linear response in PBEsol gives LaAuSb2 in P4/nmm a λ of 0.52.